Calculated properties

1. triclinic Mn2P3O11 in P-1, no. 2: r2SCAN+U elastic constant (C11) 147 GPa, elastic constant (C12) 65.9 GPa, elastic constant (C13) 60.6 GPa, elastic constant (C22) 134 GPa, elastic constant (C23) 51.8 GPa, elastic constant (C33) 149 GPa
2. monoclinic CuAgPO4 in P2_1/c, no. 14: r2SCAN largest spin moment within a sphere 0.69 μB, best other order less best altermagnet -14 meV per magnetic atom
3. MgFeRhPt in F-43m: r2SCAN sizes of spin moments (with spin-orbit coupling, Fe) 3.49 μB, sizes of spin moments (with spin-orbit coupling, Rh) 0.70 μB, sizes of spin moments (with spin-orbit coupling, Pt) 0.33 μB, net spin moment (with spin-orbit coupling) 4.39 μB per formula unit
4. Y3Pd3Ag2 in P63/mcm: r2SCAN permittivity at 633 nm (ε1) -8.2, permittivity at 633 nm (ε2) 11
5. monoclinic Mo4W5V4 in C2/m, no. 12: r2SCAN resistivity times mean free path along worst axis 10.0 ×10⁻¹⁶ Ω m²
6. orthorhombic CoFe4 in Fmmm, no. 69: r2SCAN field gradient Vzz (Co) -3.20 ×10²¹ V/m², field gradient's asymmetry (Co) 0.07, quadrupole coupling size (Co) 32.5 MHz, highest NQR line (Co) 6.95 MHz
7. hexagonal LaSeF in P6_3/mmc, no. 194: r2SCAN bulk over shear modulus 1.89, longitudinal sound speed 4.85 km/s, transverse sound speed 2.70 km/s, mean sound speed 3.01 km/s, Debye temperature 323 K, minimum lattice thermal conductivity 0.74 W/(m K)
8. tetragonal MoZrHf in I4mm, no. 107: r2SCAN electrons per atom (filled shells, Hf 5d) 2.9, band centre from the Fermi level (filled shells, Hf 5d) -1.64 eV, electrons per atom (filled shells, Zr 4d) 3.0, band centre from the Fermi level (filled shells, Zr 4d) -1.60 eV, electrons per atom (filled shells, Mo 4d) 5.4, band centre from the Fermi level (filled shells, Mo 4d) -1.57 eV
9. rhombohedral TlDyPo2 in R-3m, no. 166: r2SCAN+rVV10 distance to the next valence band 0.77 eV
10. cubic Ni2Zr4N in Fd-3m, no. 227: r2SCAN wavelength (dip in reflectance) 550 nm, reflectance (dip in reflectance) 45 %
11. rhombohedral Zn3Mg3Y2 in R3m, no. 160: r2SCAN states at the Fermi level 0.35 per eV per atom
12. monoclinic VCaBr4 in C2/m, no. 12: r2SCAN+U+rVV10 energy above hull 23 meV/atom, density 3.94 g/cm³